Computed values

r2SCAN shifted to the HSE06 gap with spin–orbit coupling run on orthorhombic PbReO4I (space group Pmn21) finished: computed absorption threshold measured from the band-gap energy = 0.08 eV, direct optical absorption onset E_onset at 10 μm⁻¹ = 2.96 eV, direct contribution to the absorption coefficient at 589 nm = 0.00 per μm, η_max of an ideal 0.5 μm thick solar cell (direct transitions only) = 9.6 %